Pt5GaAs (P4/mmm), Ge substituting for As, 1 in 4 by PBEsol => substitution energy E<sub>sub</sub> -0.57 eV
Sr<sub>2</sub>MgPoO<sub>6</sub> (C2/m, No. 12), Bi substituting for Po (BiPo), 1 of 4 replaced by PBEsol => substitution energy E<sub>sub</sub> 1.18 eV